DFT results

PBE0-D3(BJ) on r²SCAN+rVV10 geometries predicts that the reaction Zn-O + H2 → Zn-H + H-O of one molecule with one Zn-O bond in a-ZnSnO3 (for cleavage of one typical Zn–O bond of length 2.06 Å, Zn center bound to 5 O, departing O bound to 2 Sn and 2 Zn, angles at O of 104°, 109° and 110° to the bond) (remark: a learned potential made the glass; reducing the cations instead may be far more favourable; the attacked bond doesn't fully break; a higher saddle may lie on the way) has a theoretical E_g (Γ point, TS) of 2.53 eV.
r²SCAN+rVV10 gives the reaction Ga-O + NH3 → Ga-NH2 + H-O of one molecule with one Ga-O bond in a-Ga2O3 (attack at the Ga of one GaO4 unit, 1.88 Å bond taken as typical, leaving O shared by 3 Ga at 123° and 136° to this bond) (remark: a learned potential made the glass) a theoretical band gap E_g at Γ of the pristine host (no molecule present) of 2.53 eV and a theoretical band gap E_g of the simulation cell (Γ point, pre-reactive complex) of 2.49 eV.
r²SCAN+rVV10 predicts that the reaction Si-C + H2S → Si-SH + H-C of one molecule with one Si-C bond in hydrogenated amorphous silicon carbide (a-SiC:H, 42 at.% H, Si40C44H60 cell) (one reaction site selected for a low transition state, bond length 1.9 Å, 4 C on the attacked Si, 4 Si on the leaving C, angles to that bond at C of 84°, 104° and 136°) (remark: the glass is a bond-switching model) has a theoretical band gap E_g at Γ of the pristine host (no molecule present) of 3.16 eV, a theoretical band gap E_g of the simulation cell (Γ point, pre-reactive complex) of 3.18 eV, a theoretical E_g (Γ point, TS) of 2.67 eV and a theoretical cell bandgap at the Γ point after the reaction of 3.16 eV.
PBE0-D3(BJ) on r²SCAN+rVV10 geometries predicts that the reaction Si-O + H2 → Si-H + H-O of one molecule with one Si-O bond in amorphous La2Si2O7 (at one 1.61 Å bond picked as typical, with the attacked Si bonded to 4 O, and the leaving O to 1 Si and 2 La at angles of 100° and 143° to the bond) (remark: a learned potential made the glass; the attacked bond doesn't fully break) has a theoretical E_g (Γ point, TS) of 5.80 eV and a theoretical cell bandgap at the Γ point after the reaction of 6.57 eV.
PBE0-D3(BJ) on r²SCAN+rVV10 geometries predicts that the reaction Mg-O + H2 → Mg-H + H-O of one molecule with one Mg-O bond in a-MgSiO3 (one scissile bond of 2.01 Å picked for a low-energy TS, attacked Mg centre bearing 4 O, departing O bearing 1 Si and 3 Mg at 88°, 91° and 122° to the scissile bond) (remark: a learned potential made the glass; a higher saddle may lie on the way) has a theoretical E_g (Γ point, TS) of 5.70 eV.
PBE0-D3(BJ) on r²SCAN+rVV10 geometries predicts that the reaction Ge-Se + NH3 → Ge-NH2 + H-Se of one molecule with one Ge-Se bond in a-GeSe (single representative bond, d(Ge–Se) = 2.4 Å, ∠Ge–Se–Ge = 96°, attacked Ge bonded to 2 Se + 2 Ge, leaving Se to 2 Ge) (remark: a learned potential made the glass; the attacked bond doesn't fully break) has a theoretical cell bandgap at the Γ point after the reaction of 1.84 eV.
PBE0-D3(BJ) on r²SCAN+rVV10 geometries predicts that the reaction Ge-S + H2 → Ge-H + H-S of one molecule with one Ge-S bond in a-GeS2 (representative scissile bond of 2.26 Å, attacked Ge center 4-fold coordinated by S, departing S 2-fold by Ge with a bond angle of 82°) (remark: a learned potential made the glass) has a theoretical band gap E_g at Γ of the pristine host (no molecule present) of 3.29 eV, a theoretical band gap E_g of the simulation cell (Γ point, pre-reactive complex) of 3.30 eV, a theoretical E_g (Γ point, TS) of 2.98 eV and a theoretical cell bandgap at the Γ point after the reaction of 3.29 eV.
PBE0-D3(BJ) on r²SCAN+rVV10 geometries predicts that the reaction Si-N + HBr → Si-Br + H-N of one molecule with one Si-N bond in amorphous Hf2Si2O5N2 (at one 1.78 Å bond picked for a low product and as typical, with the attacked Si bonded to 3 O and 1 N, and the leaving N to 3 Si at angles of 116° and 120° to the bond) (remark: a learned potential made the glass; the molecule falls apart with next to no barrier) has a theoretical cell bandgap at the Γ point after the reaction of 4.90 eV.